GFN1-xTB (tight binding) run on CaPb4Te2Se3 in Cm, no. 8 finished: ΔH_mix relative to CaPb4Te5 (I4/m) and CaPb4Se5 (I4/m) = 2.856 meV atom⁻¹